Within r²SCAN, uranium trisilicide (Pm-3m, No. 221) is found to have a magnitude of the U spin magnetic moment with spin-orbit coupling of 0.72 Bohr magnetons.
FeSb2O6 (P42/mnm) was studied in r2SCAN+U, where its magnitude of the Fe spin magnetic moment with spin-orbit coupling equals 3.47 Bohr magnetons.
Within r2SCAN+rVV10, PdAuF6 (P-1) is found to have a magnitude of the Au spin magnetic moment with spin-orbit coupling of 0.48 Bohr magnetons.
Within r²SCAN, Ba3NpF10 (Cmcm) is found to have a magnitude of the Np spin magnetic moment with spin-orbit coupling of 2.45 Bohr magnetons and a total spin moment M_spin with spin–orbit coupling (SOC) of 2.87 μB per formula unit.